Simulation summary

α-As2Te3 in C2/m, titanium at the arsenic position, 4i site, CN = 6 (Te), d_avg = 2.87 Å, each μ equal to that of the pure element; HSE (remark: a hybrid suits this metal reservoir poorly; not checked against measurements); defect formation enthalpy with the Fermi energy at midgap: -2.33 eV; stable charge state q at midgap EF: 0.00 e; ΔEf(q = +1) with the Fermi energy at the VBM: -2.65 eV; ΔEf(q = 0) with the Fermi energy at the VBM: -2.33 eV
freestanding graphene, one impact of a neutral 5 eV Cl atom, incident along the normal, aimed at a point 0.1 Å from the highest C atom, on a line that passes 0.10 Å from C at the top and 1.36 Å from C at the top, slab at 0 K, depths below the host's highest atom, negative above it; r2SCAN molecular dynamics (remark: one trajectory, not a mean); E_kin,slab(t = 1.3 fs): 0.00 eV; E_kin,slab(t = 12.2 fs): 0.00 eV; E_kin,slab(t = 23.1 fs): 0.06 eV; E_kin,slab(t = 36.7 fs): 0.86 eV; E_kin,slab(t = 38.6 fs): 1.51 eV; E_kin,slab(t = 78.2 fs): 2.78 eV
MoC in P-6m2, vacancy-assisted germanium migration, on the C sublattice, in a pair with one C vacancy; PBEsol on r2SCAN geometries (remark: not checked against measurements; activation energies built on it missed their lab check); activation energy for migration within the (001) plane: 2.71 eV; upper bound on the barrier to 3D long-range migration, Em: 5.26 eV; E_saddle,max (solute hops) − E_min (solute–vacancy pair): 2.44 eV
hydroxylated anatase TiO2(001) with 4.7 terminal OH/nm², reaction O-H* + O-Ti(C5Me5)(OMe)2* → (O)2Ti(C5Me5)(OMe)* + MeOH (later ligand exchange; following O-H* + Ti(C5Me5)(OMe)3 → O-Ti(C5Me5)(OMe)2* + MeOH; the grafted Ti is bonded to one O of the surface), periodic surface cell, 1.28 nm²; r2SCAN+rVV10; R(H-O) in the transition-state geometry, new bond: 1.03 Å; R(Ti-O) in the transition-state geometry, new bond: 2.42 Å; TS bond length of the O–H bond that is cleaved: 1.47 Å; TS bond length of the Ti–O bond that is cleaved: 2.05 Å; lower bound on the magnitude of the imaginary frequency at the transition state: 40 cm^-1
Ge in Fd-3m, Ge-site Pd impurity at the 90-degree Shockley partial dislocation, Burgers vector 1/6⟨112⟩, line along ⟨110⟩, glide plane (111), core structure: glide set, with the double-period reconstruction, one defect per 16.1 Å of line; r²SCAN (remark: this method missed its lab check in Si); Eb to the dislocation (Eb > 0 attractive), EF at midgap, q_core = -2, q_bulk = 0: 0.98 eV; binding energy to the dislocation in charge state 0 (positive = attractive): 0.94 eV; binding energy to the dislocation in charge state -1 (positive = attractive): 1.12 eV
the first transition state in the aqueous oxidation of the Si-C bond of Si(OSiH3)2(OH)-CH3 (a cluster model of a low-k organosilicate) by H2O2, 3 further explicit waters, etchant at 1 mol/L, multistep oxidation; at this point: Si-O forms and 2 H transfers; B3LYP-D4/C-PCM; distance between the central Si and the leaving C: 1.873 Å; imaginary frequency (absolute value): 598 cm^-1; incipient Si–O bond length: 1.911 Å; attack angle relative to the bond to the leaving group: 86 deg
α-cristobalite SiO2(101) slab with single (Q3) silanols at a coverage of 4.9 nm⁻², Zr atom (bonded to 4 O, and to O of the surface) of intact adsorbed Zr(OiPr)4, adsorbate coverage of 0.61 per nm²; r2SCAN ΔSCF on r2SCAN+rVV10 geometries (remark: its lab check passed, but had no case like this; its calibration, in a metal, may not carry over; at best metastable, as a reacted form is lower; less sure for a transition metal in a compound); BE(Zr 3d5/2) relative to E_vac of the surface prior to adsorption (single-line experimental calibration): 186.57 eV
a CuInP2S6-type monolayer of CuInP2Se6, at -4% biaxial strain, in a form with no polar shift, on the polar form's lattice; LDA (remark: not checked against measurements; it has no polar well); E − E_polar: -0.02 meV per 10-atom cell
the first transition state in the aqueous oxidation of the Si-Ge bond of Si(OH)3-GeH3 (a cluster model of SiGe) by H2O2 with HCl, 3 further explicit waters, etchant at 1 mol/L, its parts already together, multistep oxidation; at this point: Si-O forms and 2 H transfers; ωB97M-V/SMD//B3LYP-D4; Si-Ge Wiberg bond order (bond to the leaving group): 0.87; partial charge on the central Si from IAO population analysis: 1.53 e; IAO atomic charge on the departing Ge atom: 0.14 e; bond order (Wiberg) of the nascent Si–O bond: 0.42
gas-phase reaction MoH2Cp2 + Si(NH2)4 → MoH(NHSi(NH2)3)Cp2 + H2, second reactant: a molecular model of an amino group; surface modeled: silicon nitride; ωB97M-V//ωB97X-D3(BJ) (remark: not checked against measurements); enthalpy of the singlet transition state relative to the separated reactants at 298 K: 283.2 kJ/mol
AlN, molybdenum at the aluminum position, total spin moment of 1 μB in the +2 charge state and 2 μB in the +1 charge state; HSE (remark: from an extrapolated curve; such barriers missed their lab check, and real ones can be far lower); classical hole trapping barrier from configuration-coordinate potential energy curves, defect charge +1 before capture: 0.26 eV
gaseous Mo(NtBu)(NMe2), name: (tert-butylimido)(dimethylamido)molybdenum; binary-encounter-Bethe (BEB) theory on G0W0 levels//ωB97X-D3(BJ) (remark: not checked against measurements); total EI cross section (8 eV): 0.213 Å²; total EI cross section (10 eV): 1.31 Å²; total EI cross section (12 eV): 2.83 Å²; total EI cross section (15 eV): 6.09 Å²; total EI cross section (20 eV): 12.6 Å²; total EI cross section (30 eV): 21.5 Å²